We ran r2SCAN on YCo₃O₆ (space group C2/m, #12) and found that its minimum cobalt–oxygen bond distance d_min is 1.91 angstrom and its minimum yttrium–oxygen bond distance d_min is 2.27 angstrom.
When Li on Hg's site in Cu2HgO4 (space group I41/a) is calculated with r2SCAN with HSE06 band edges (remark: further charges may be stable), the (−/+) CTL above the VBM is 0.42 eV and the (−/+) CTL below the CBM is 1.19 eV.
When a (101)-oriented surface of Zr₂PdH₂ (space group I4/mmm, #139) (top layer Pd, then H and, on the other side, top layer H, then Zr) is calculated with r2SCAN, the average surface energy of the two slab faces is 1.73 J m⁻² and the tensile surface stress averaged over both faces and all in-plane directions is 1.9 N/m.
When the (110) surface of CH3CoNa3O7P2 (space group P21/m) (ending in HO (out of NaHO2) over Co, from the bulk band edges) is calculated with r2SCAN+rVV10, the VBM depth below vacuum is 3.37 eV.